DFT results

solid Lu(diglyme)(hfac)3, molecular crystal, space group Pna21, 4 formula units per primitive cell, hypothetical packing copied from the Tb analogue | rev-vdW-DF2 | mean Lu-O bond length: 2.360 Å | shortest intermolecular F-H contact: 2.43 Å | shortest intermolecular F-F contact: 2.71 Å | shortest intermolecular C-C contact: 3.46 Å